First-principles data

| crystal | symmetry | system | functional | remark | result |
|---|---|---|---|---|---|
| monoclinic LiCo2GaO4 | C2/m | +3% biaxial strain parallel to (001) | r²SCAN | - | strain-induced change in total energy 12.65 meV/atom; mean in-plane normal stress in the tension-positive convention 6.048 GPa |
| Ruddlesden-Popper Sr3Fe2O6 | I4/mmm | -2.4% biaxial strain in the (110) plane | PET-OMat-S (machine-learned potential) | - | strain-induced change in total energy 13.04 meV/atom; mean in-plane normal stress in the tension-positive convention -6.290 GPa |
| monoclinic CoPd2Ni3 | C2 | -3% axial strain in the [001] direction | EAM (force field) | - | strain-induced change in total energy 4.657 meV/atom; uniaxial stress (+ tensile, − compressive) -3.936 GPa |
| zinc-blende InAs | F-43m | +2% biaxial strain in the (110) plane | AM05 | - | strain-induced change in total energy 7.193 meV/atom; mean in-plane normal stress in the tension-positive convention 1.985 GPa |
| InGaMgO4 | R3m | +1% uniaxial strain along [0001], other dimensions held | GGA-PBEsol | - | strain-induced change in total energy 0.718 meV/atom; uniaxial stress (+ tensile, − compressive) 2.343 GPa |
| Pb8Cd2S5Te5 | Cm | +2% uniaxial strain along [100] | SevenNet-0 (machine-learned potential) | - | strain-induced change in total energy 1.361 meV/atom; uniaxial stress (+ tensile, − compressive) 0.741 GPa |
| ZrSiO4 | Imm2 | +2.4% shear strain between [100] and [001] | rigid-ion Morse (force field) | - | strain-induced change in total energy 0.664 meV/atom; shearing stress 0.356 GPa |
| tetragonal HfZr2SiO8 | I-4 | shear strain of +1.5% between the [001] and [100] directions | MACE-MPA-0 (machine-learned potential) | - | strain-induced change in total energy -0.008 meV/atom; shearing stress -0.005 GPa |
| α-tantalum | - | +3% biaxial strain parallel to (110) | GGA-PBEsol | doubtful | strain-induced change in total energy 26.35 meV/atom |
| hexagonal close-packed titanium | - | -1% biaxial strain parallel to (0001) | MEAM (force field) | - | strain-induced change in total energy 2.358 meV/atom; mean in-plane normal stress in the tension-positive convention -2.219 GPa |
| Al4P3As | Cm | +1.2% biaxial strain in the (001) plane | MACE-MPA-0 (machine-learned potential) | - | strain-induced change in total energy 2.697 meV/atom; mean in-plane normal stress in the tension-positive convention 1.681 GPa |
| CsPd2F5 | Imma | +2.25% biaxial strain in the (001) plane, other dimensions held | PET-MAD-S 1.6 (machine-learned potential) | - | strain-induced change in total energy 5.433 meV/atom; mean in-plane normal stress in the tension-positive convention 2.102 GPa |
| tetragonal Fe2Co3Ni3 | P-4m2 | shear strain of +3% between the [110] and [001] directions | PET-OMat-S (machine-learned potential) | - | strain-induced change in total energy 4.272 meV/atom; shearing stress 4.149 GPa |
| cubic indium nitride | - | -2% axial strain in the [111] direction | GGA-PBE | - | strain-induced change in total energy 4.062 meV/atom; uniaxial stress (+ tensile, − compressive) -3.848 GPa |
| tetragonal strontium magnesium tungstate (Sr2MgWO6) | I4/m | -0.5% axial strain in the [001] direction | LDA | - | strain-induced change in total energy 0.234 meV/atom; uniaxial stress (+ tensile, − compressive) -1.122 GPa |
| LaTi3Si4 | Pm | -1.2% biaxial strain in the (010) plane | MACE-MPA-0 (machine-learned potential) | - | strain-induced change in total energy 3.130 meV/atom; mean in-plane normal stress in the tension-positive convention -2.409 GPa |
| cubic ordered GaSb0.25As0.75 | P-43m | -3% axial strain in the [110] direction | GFN1-xTB (tight binding) | - | strain-induced change in total energy 5.543 meV/atom; uniaxial stress (+ tensile, − compressive) -2.420 GPa |
| brookite (titanium dioxide) | - | +2.4% biaxial strain parallel to (001) | GFN1-xTB (tight binding) | - | strain-induced change in total energy 9.228 meV/atom; mean in-plane normal stress in the tension-positive convention 6.229 GPa |
| tetragonal ordered Mg0.5Zn0.5O | P4/mmm | under biaxial strain of -2.25% in the (100) plane, other dimensions fixed | rigid-ion Morse (force field) | - | strain-induced change in total energy 13.53 meV/atom; mean in-plane normal stress in the tension-positive convention -11.00 GPa |
| InGaAsSb | R3m | +3% biaxial strain in the (10-10) plane | GGA-PBE | doubtful: it includes the strain energy of another functional's geometry | strain-induced change in total energy -2.242 meV/atom |
| Ge2SiN4 | Imma | -3% biaxial strain in the (001) plane, other dimensions held | SevenNet-0+D3(BJ) (machine-learned potential) | - | strain-induced change in total energy 35.90 meV/atom; mean in-plane normal stress in the tension-positive convention -21.89 GPa |
| trigonal TiAsCl | P3m1 | under biaxial strain of +3% in the (0001) plane, other dimensions fixed | optB88-vdW | - | strain-induced change in total energy 14.13 meV/atom; mean in-plane normal stress in the tension-positive convention 3.217 GPa |
| bayerite H3AlO3 | - | under biaxial strain of -3% in the (100) plane, other dimensions fixed | MACE-MPA-0+D3(BJ) (machine-learned potential) | - | strain-induced change in total energy 11.06 meV/atom; mean in-plane normal stress in the tension-positive convention -8.612 GPa |
| wurtzite indium phosphide | - | -2% biaxial strain parallel to (0001) | WC | - | strain-induced change in total energy 9.133 meV/atom; mean in-plane normal stress in the tension-positive convention -2.938 GPa |
| WZ aluminum arsenide | - | -2% biaxial strain parallel to (10-10) | GGA-PBEsol | - | strain-induced change in total energy 8.476 meV/atom; mean in-plane normal stress in the tension-positive convention -2.983 GPa |
| MoSSe | - | two-dimensional structure, ε_biax = -1% in plane | MACE-MPA-0 (machine-learned potential) | - | strain-induced change in total energy 3.183 meV/atom; mean normal membrane stress (tension positive) -1.707 N/m |
| rhombohedral PbSnSSe | R3m | +0.8% biaxial strain parallel to (0001) | PBE+SOC | - | strain-induced change in total energy 0.868 meV/atom; mean in-plane normal stress in the tension-positive convention 0.567 GPa |
| tellurium-I | - | -4.5% axial strain in the [1-100] direction | r²SCAN+rVV10 | - | strain-induced change in total energy 4.854 meV/atom; uniaxial stress (+ tensile, − compressive) -1.014 GPa |
| orthorhombic PdNiSi2 | Pmn2_1 | -1% axial strain in the [001] direction | MACE-MPA-0 (machine-learned potential) | - | strain-induced change in total energy 0.596 meV/atom; uniaxial stress (+ tensile, − compressive) -1.402 GPa |
| h-MgO | P63/mmc | +2.25% uniaxial strain along [0001], other dimensions held | rigid-ion Morse (force field) | - | strain-induced change in total energy 3.957 meV/atom; uniaxial stress (+ tensile, − compressive) 4.754 GPa |
| monoclinic ordered Hf0.5Zr0.5O2 | Pc | -0.5% biaxial strain parallel to (001) | GGA-PBEsol | - | strain-induced change in total energy 0.904 meV/atom; mean in-plane normal stress in the tension-positive convention -2.382 GPa |
| rutile germanium dioxide | - | +1.5% axial strain in the [001] direction | rigid-ion Morse (force field) | - | strain-induced change in total energy 2.952 meV/atom; uniaxial stress (+ tensile, − compressive) 6.621 GPa |